Simulation summary

At the PBEsol level, Re<sub>4</sub>Fe<sub>2</sub>PtNi<sub>3</sub> in P4mm shows a DOS within ~0.2 eV of E<sub>F</sub> of 1.028 states/eV per atom, a degree of spin polarisation around E<sub>F</sub> of 9.39 % and a largest on-site spin moment of 2.001 μ_B.
According to HSEsol, AuCu in Pm-3m (+2.4% biaxial strain in the (001) plane) has a DOS within ~0.2 eV of E<sub>F</sub> of 0.236 states/eV per atom and a mean Fermi speed of 15.12 10⁵ m/s.
According to LDA, NaInAs in C2/m has a DOS within ~0.2 eV of E<sub>F</sub> of 0.103 states/eV per atom.
At the LDA level, Ga2Mg5Bi in I4/mmm shows a DOS within ~0.2 eV of E<sub>F</sub> of 0.404 states/eV per atom.
According to LDA, Mn<sub>5</sub>MoSi<sub>2</sub> in P-4m2 has a DOS within ~0.2 eV of E<sub>F</sub> of 1.187 states/eV per atom and a largest on-site spin moment of 0.000 μ_B.
According to rev-vdW-DF2, NbPt<sub>2</sub>Se<sub>3</sub>Te<sub>3</sub> in Cm has a DOS within ~0.2 eV of E<sub>F</sub> of 0.580 states/eV per atom.
At the LDA level, MnCuZn<sub>6</sub> in P4/mmm (+2% biaxial strain in the (001) plane) shows a DOS within ~0.2 eV of E<sub>F</sub> of 0.340 states/eV per atom, a degree of spin polarisation around E<sub>F</sub> of -19.81 % and a largest on-site spin moment of 2.786 μ_B.
According to WC, rhombohedral Bi (-1% biaxial strain in the (10-10) plane) has a DOS within ~0.2 eV of E<sub>F</sub> of 0.120 states/eV per atom, a strain energy per atom of 1.422 meV atom⁻¹ and an average in-plane stress (tensile positive) of -0.582 GPa.
According to r2SCAN, PtPdGe2 in Pmn21 (-0.75% biaxial strain in the (001) plane) has a DOS within ~0.2 eV of E<sub>F</sub> of 0.253 states/eV per atom, a strain energy per atom of 1.309 meV atom⁻¹ and an average in-plane stress (tensile positive) of -1.638 GPa.
At the PBEsol level, cubic perovskite BaNpO<sub>3</sub> (remark: doubtful) shows a DOS within ~0.2 eV of E<sub>F</sub> of 0.996 states/eV per atom, a degree of spin polarisation around E<sub>F</sub> of 100 % and a largest on-site spin moment of 2.478 μ_B.
According to r2SCAN, Ti<sub>2</sub>TaVN<sub>2</sub> in P4mm (-1.5% biaxial strain in the (100) plane, other dimensions held) has a DOS within ~0.2 eV of E<sub>F</sub> of 0.447 states/eV per atom, a strain energy per atom of 9.988 meV atom⁻¹ and an average in-plane stress (tensile positive) of -8.949 GPa.
According to r2SCAN, Ir<sub>3</sub>Au<sub>5</sub> in P4/mmm (on the lattice of Ir3Rh5) has a DOS within ~0.2 eV of E<sub>F</sub> of 1.020 states/eV per atom.
At the PBEsol level, BiNiO<sub>3</sub> in Pm-3m shows a DOS within ~0.2 eV of E<sub>F</sub> of 0.400 states/eV per atom and a relative energy E<sub>rel</sub> (reference: R-3c structure) of 82.35 meV atom⁻¹.
According to AM05, CrRu<sub>2</sub>ZnN in P4/mmm has a DOS within ~0.2 eV of E<sub>F</sub> of 0.658 states/eV per atom, a degree of spin polarisation around E<sub>F</sub> of 28.74 % and a largest on-site spin moment of 2.030 μ_B.
According to PBEsol, MgPd<sub>2</sub>Ag in Fm-3m has a DOS within ~0.2 eV of E<sub>F</sub> of 0.197 states/eV per atom and a relative energy E<sub>rel</sub> (reference: P4/mmm structure) of 12.70 meV atom⁻¹.
At the r2SCAN level, MnTiVO<sub>4</sub> in Cm shows a DOS within ~0.2 eV of E<sub>F</sub> of 0.172 states/eV per atom, a degree of spin polarisation around E<sub>F</sub> of 4.92 % and a largest on-site spin moment of 4.383 μ_B.